First-principles data

isolated neutral Os–Hg atom pair, collision treated classically, repulsive wall only, lowest state found, as a function of relative translational energy by scalar-relativistic ωB97M-V (remark: not checked against measurements) → momentum-transfer cross section at 100 eV 5.82 Å², momentum-transfer cross section at 300 eV 3.83 Å², momentum-transfer cross section at 1000 eV 2.29 Å², momentum-transfer cross section at 3000 eV 1.34 Å²